Simulation summary

1. monoclinic Sn2Pb3SeTe4 in Cm, neutral Se antisite on the Sn site (Se(Sn)) (site 2 of 2), periodic cell with 30 atoms: DFT (r2SCAN) calculated widest gap near the Fermi level 0.327 eV, calculated gap between filled and empty levels 0.327 eV
2. VCdI4 in C2/m, sheet, 1 layer: v2-sregTM largest spin moment on one atom 2.593 μB
3. PoO2 in Fm-3m, Sb substituting for Po, 1 in 16: r²SCAN0 calculated gap between filled and empty levels 1.938 eV, net spin moment of the cell 1 μB, largest spin moment on one atom 0.261 μB
4. rhombohedral Co2RuLa(11-20) in R3m, d_slab = 8.3 Å: DFT (r2SCAN) net moment 1.04 μB per atom
5. cubic Al2CuPd(1 1 0) in Fm-3m, d_slab = 6.4 Å: r²SCAN+SOC (remark: doubtful) density of states within about 0.2 eV of the Fermi level 0.351 states/eV per atom
6. tetragonal Ga3V in I4/mmm: r²SCAN+rVV10 density of states within about 0.4 eV of the Fermi level 0.233 states/eV per atom
7. CN in Pnnm: r²SCAN+D3(BJ) calculated widest gap near the Fermi level 4.243 eV, calculated gap between filled and empty levels 4.243 eV
8. rhombohedral Mo7Ti in R-3m, neutral Mo antisite on the Ti site (Mo(Ti)), periodic cell with 32 atoms: hybrid DFT (HSE06) density of states within about 0.4 eV of the Fermi level 0.405 states/eV per atom
9. hexagonal Al3FeTi3Si2 in P-62m: MACE-MPA-0 (machine-learned potential) energy of formation -0.56 eV per atom
10. monoclinic W2P3(1 0 0) in C2/m, d_slab = 10.4 Å: hybrid DFT (HSE06) work function 5.54 eV
11. tetragonal ZnLa2Mg(1 1 0) in P4/mmm, d_slab = 5.3 Å: vdW-DF-cx calculated band gap 0.00 eV
12. monoclinic Hf3Sc2YN6 in C2/m: PET-OMAD-S (machine-learned potential) volume 11.7 Å³ per atom
13. hexagonal TiSe(11-20) in P-6m2, d_slab = 11.8 Å: r²SCAN+SOC (remark: doubtful: it includes the strain energy of another functional's geometry) surface energy 1.27 J/m²
14. triclinic RbTeS2 in P1: DFT (PBEsol) (remark: doubtful) hole mass (harmonic mean over directions) 1.009 m_e
15. CoNi2Al4 in R-3m, Au substituting for Ni, 1 in 8: vdW-DF-cx (remark: doubtful: it includes the strain energy of another functional's geometry) substitution energy 0.86 eV
16. monoclinic Sn3Ge7Si2 in C2, neutral vacancy on the Ge sublattice (V(Ge)) (site 4 of 6), pure-element reservoirs, 36-atom supercell: DFT (r2SCAN) defect formation energy 1.16 eV